Calculated properties

Within PBEsol, orthorhombic scandium orthotantalate [Cmc2₁] is found to have a formation energy per atom of -3.2 eV/atom.

orthorhombic Zn₃O₂S [Imm2] was studied in MACE-MPA-0 (machine-learned potential), where its formation energy per atom equals -1.2 eV/atom.